Crystal & Space group & Theory & Average volume per atom [Å3/atom] \\
\hline
Rb$_{2}$HfBr$_{5}$F & I4mm & r2SCAN+rVV10 & 31.8 \\
Gd2Ti2O5S2 & I4/mmm & r²SCAN & 15.1 \\